{"compound": "SrAuBi", "space_group": "F-43m", "system": "(110) slab, 5.0 Å thick film", "method": "PBEsol", "⟨dNN⟩ [Å]": 2.916, "separation of the film's two opposite outermost atomic planes [Å]": 2.782, "closest atom–atom distance [Å]": 2.915}
{"compound": "CuGeP2", "system": "(110)-oriented film, ≈8-Å-thick layer with the outermost P substituted by Sb, indices in the ordered crystal's lattice basis", "method": "PBEsol", "⟨dNN⟩ [Å]": 2.279, "thickness between the outermost atoms [Å]": 6.937, "distance from a substituent to the closest unsubstituted atom of the slab [Å]": 2.527}
{"compound": "Ta2W", "space_group": "P-3m1", "system": "(10-10) slab, 7.9 Å thick film", "method": "r²SCAN", "⟨dNN⟩ [Å]": 2.685, "separation of the film's two opposite outermost atomic planes [Å]": 6.339, "closest atom–atom distance [Å]": 2.639}
{"compound": "SnO", "space_group": "P212121", "system": "(010) slab, 13.6 Å thick film", "method": "HSE06", "⟨dNN⟩ [Å]": 2.049, "separation of the film's two opposite outermost atomic planes [Å]": 12.87, "closest atom–atom distance [Å]": 1.968}
{"compound": "Ti3Pt5", "space_group": "P4/mmm", "system": "(110) slab, 11.7 Å thick film", "method": "r²SCAN", "⟨dNN⟩ [Å]": 2.610, "separation of the film's two opposite outermost atomic planes [Å]": 9.316, "closest atom–atom distance [Å]": 2.549}
{"compound": "t-HfO2", "system": "(101) slab, 5.8 Å thick film", "method": "HSE06", "⟨dNN⟩ [Å]": 2.088, "separation of the film's two opposite outermost atomic planes [Å]": 4.472, "closest atom–atom distance [Å]": 2.060}
{"compound": "ScPdSi", "space_group": "Pnma", "system": "(001) slab, 11.2 Å thick film", "method": "r²SCAN", "⟨dNN⟩ [Å]": 2.558, "separation of the film's two opposite outermost atomic planes [Å]": 9.803, "closest atom–atom distance [Å]": 2.424}
{"compound": "WIr", "system": "(110) film, about 8 Å thick, with Pt for the outermost Ir", "method": "PBEsol", "⟨dNN⟩ [Å]": 2.599, "thickness between the outermost atoms [Å]": 6.846, "distance from a substituent to the closest unsubstituted atom of the slab [Å]": 2.619}